Simulation summary

Task: estimate the scalar-relativistic LDA result for an isolated pair of neutral Ar and As atoms (lowest electronic state found, classical scattering by the repulsive part of the potential, by centre-of-mass energy) (remark: not checked against measurements).
Answer: elastic momentum-transfer cross section Qm at 100 eV 3.80 Å², elastic momentum-transfer cross section Qm at 300 eV 2.20 Å², elastic momentum-transfer cross section Qm at 1000 eV 1.08 Å² and elastic momentum-transfer cross section Qm at 3000 eV 0.524 Å²

Q: What does scalar-relativistic Hartree-Fock give for an isolated Br⁰–Y⁰ atom pair (lowest-lying state found, classical elastic scattering, repulsive part of the interaction, vs. relative kinetic energy) (remark: not checked against measurements)?
A: The elastic momentum-transfer cross section Qm at 100 eV is 5.05 Å², the elastic momentum-transfer cross section Qm at 300 eV is 3.00 Å², the elastic momentum-transfer cross section Qm at 1000 eV is 1.53 Å² and the elastic momentum-transfer cross section Qm at 3000 eV is 0.810 Å².

Task: estimate the scalar-relativistic Hartree-Fock result for an isolated K⁰–Au⁰ atom pair (lowest-lying state found, classical elastic scattering, repulsive part of the interaction, vs. relative kinetic energy) (remark: not checked against measurements).
Answer: elastic momentum-transfer cross section Qm at 100 eV 4.50 Å², elastic momentum-transfer cross section Qm at 300 eV 2.77 Å², elastic momentum-transfer cross section Qm at 1000 eV 1.53 Å² and elastic momentum-transfer cross section Qm at 3000 eV 0.795 Å²

Q: What does scalar-relativistic CCSD(T) give for an isolated Si⁰–Os⁰ atom pair (lowest-lying state found, classical elastic scattering, repulsive part of the interaction, vs. relative kinetic energy) (remark: not checked against measurements)?
A: The elastic momentum-transfer cross section Qm at 100 eV is 3.89 Å² and the elastic momentum-transfer cross section Qm at 300 eV is 2.43 Å².

Task: estimate the scalar-relativistic LDA result for an isolated pair of neutral Ne and Rb atoms (lowest electronic state found, classical scattering by the repulsive part of the potential, by centre-of-mass energy) (remark: not checked against measurements).
Answer: elastic momentum-transfer cross section Qm at 100 eV 3.08 Å², elastic momentum-transfer cross section Qm at 300 eV 1.76 Å², elastic momentum-transfer cross section Qm at 1000 eV 0.866 Å² and elastic momentum-transfer cross section Qm at 3000 eV 0.389 Å²

Task: estimate the scalar-relativistic CCSD(T) result for an isolated Li⁰–Cd⁰ atom pair (lowest-lying state found, classical elastic scattering, repulsive part of the interaction, vs. relative kinetic energy) (remark: not checked against measurements).
Answer: elastic momentum-transfer cross section Qm at 100 eV 2.12 Å², elastic momentum-transfer cross section Qm at 300 eV 1.09 Å², elastic momentum-transfer cross section Qm at 1000 eV 0.463 Å² and elastic momentum-transfer cross section Qm at 3000 eV 0.186 Å²

Q: What does scalar-relativistic ωB97M-V give for an isolated pair of neutral P and Cr atoms (lowest electronic state found, classical scattering by the repulsive part of the potential, by centre-of-mass energy) (remark: not checked against measurements)?
A: The elastic momentum-transfer cross section Qm at 100 eV is 3.04 Å², the elastic momentum-transfer cross section Qm at 300 eV is 1.83 Å², the elastic momentum-transfer cross section Qm at 1000 eV is 0.865 Å² and the elastic momentum-transfer cross section Qm at 3000 eV is 0.388 Å².

Q: What does scalar-relativistic LDA give for an isolated V⁰–Cd⁰ atom pair (lowest-lying state found, classical elastic scattering, repulsive part of the interaction, vs. relative kinetic energy) (remark: not checked against measurements)?
A: The elastic momentum-transfer cross section Qm at 100 eV is 4.24 Å², the elastic momentum-transfer cross section Qm at 300 eV is 2.57 Å², the elastic momentum-transfer cross section Qm at 1000 eV is 1.39 Å² and the elastic momentum-transfer cross section Qm at 3000 eV is 0.727 Å².

Task: estimate the scalar-relativistic PBE0 result for an isolated Ti⁰–Ir⁰ atom pair (lowest-lying state found, classical elastic scattering, repulsive part of the interaction, vs. relative kinetic energy) (remark: not checked against measurements).
Answer: elastic momentum-transfer cross section Qm at 100 eV 3.95 Å², elastic momentum-transfer cross section Qm at 300 eV 2.63 Å², elastic momentum-transfer cross section Qm at 1000 eV 1.53 Å² and elastic momentum-transfer cross section Qm at 3000 eV 0.824 Å²

Q: What does scalar-relativistic r²SCAN give for an isolated pair of neutral P and Ca atoms (lowest electronic state found, classical scattering by the repulsive part of the potential, by centre-of-mass energy) (remark: not checked against measurements)?
A: The elastic momentum-transfer cross section Qm at 100 eV is 3.35 Å², the elastic momentum-transfer cross section Qm at 300 eV is 1.92 Å², the elastic momentum-transfer cross section Qm at 1000 eV is 0.829 Å² and the elastic momentum-transfer cross section Qm at 3000 eV is 0.361 Å².

Task: estimate the scalar-relativistic ωB97M-V result for an isolated N⁰–Sc⁰ atom pair (lowest-lying state found, classical elastic scattering, repulsive part of the interaction, vs. relative kinetic energy) (remark: not checked against measurements).
Answer: elastic momentum-transfer cross section Qm at 100 eV 1.97 Å²

Task: estimate the scalar-relativistic MP2 result for an isolated Sc⁰–Y⁰ atom pair (lowest-lying state found, classical elastic scattering, repulsive part of the interaction, vs. relative kinetic energy) (remark: not checked against measurements).
Answer: elastic momentum-transfer cross section Qm at 100 eV 4.15 Å², elastic momentum-transfer cross section Qm at 300 eV 2.51 Å² and elastic momentum-transfer cross section Qm at 1000 eV 1.29 Å²